With r²SCAN+rVV10, we obtain for CdZn₂BAs₄ [I-42m, No. 121] a compression modulus of 73 GPa.

With r2SCAN, we obtain for Sc₂Re [I4/mmm, No. 139] a magnetic moment per atom of 0.00 μB/atom.

With r²SCAN+U+rVV10, we obtain for Sn₂VO₄ [P4₂/mbc, No. 135] a volume per atom of 14.7 Å^3/atom.

Calculations on CuZn₂O₃ [P4₂/mmc, No. 131] with r2SCAN yield a magnetic moment per atom of 0.00 μB/atom.

With r2SCAN, we obtain for Sr2MgMn2P2O2 [I-4m2] a maximum magnetic moment on an individual atom of 3.97 μB, a magnetisation μ_0M of 0.00 T, an abs((N_↑ − N_↓)/(N_↑ + N_↓)) at E_F of 100 % and a FM stabilisation energy against the most favourable competing order of -57 meV per magnetic atom.

With r2SCAN, we obtain for Tl₂PoTe₃ [C2/m, No. 12] a formation energy from the elements of -0.21 eV per atom.

Calculations on spinel AlV₂O₄ [Fd-3m, No. 227] with derived from the RPA on formation and cohesion (on r²SCAN's orbitals) yield a random-phase approximation (RPA) formation energy E_f normalized per O atom of -4.76 eV.

Calculations on Li₃₁Mg₈Mn₇N₂₈ [P1, No. 1] with r2SCAN yield a formation energy from the elements of -0.69 eV per atom.

Calculations on Sr₂Th₄H₁₃ [P3m1, No. 156] with r2SCAN yield a formation energy from the elements of -0.60 eV per atom.

Calculations on ZnCo3O4 [I-42m] with r²SCAN+U yield a formation energy from the elements of -1.34 eV per atom.

With r2SCAN, we obtain for Zr4AlGe [I422] (no spin) a calculated VBM–CBM gap of 0.00 eV.

Calculations on Ti₅VCrSb [Pmm2, No. 25] with r2SCAN yield a volumetric mass density of 5.72 g/cm^3, a decomposition energy (negative if stable) of 81 meV per atom, a cohesive energy of 4.41 eV per atom and a DOS at E_F of 0.90 per eV per atom.

With r²SCANh, we obtain for Ag2RuCO2F6 [P-1] (remark: the magnetic order is undecided) a magnetic moment per atom of 0.00 μB/atom.

Calculations on CoTe₂ [P-3m1, No. 164] with r2SCAN (remark: the crystal is unstable) yield an energy released in the reaction with solid sulfur of 0.61 eV per S atom.

With r2SCAN, we obtain for Mo₂FeB₂ [P-6m2, No. 187] a compression modulus of 218 GPa.

Calculations on FeMoO₄ [P-42₁m, No. 113] with r²SCAN+U yield a maximum magnetic moment on an individual atom of 3.95 μB, a magnetisation μ_0M of 0.00 T and a FM stabilisation energy against the most favourable competing order of -107 meV per magnetic atom.